Calculated properties

chlorine solute at the Σ7 CSL symmetric tilt boundary (321)[-111] in fcc copper, solute on the Cu site 1.4 Å away from the interface plane, boundary area of 0.96 nm² per solute atom by r2SCAN (remark: this method missed its lab check; the solute relaxes over 1 Å off that site) => solute segregation energy, referenced to a substitutional site in bulk Cu (negative values favour segregation) -0.79 eV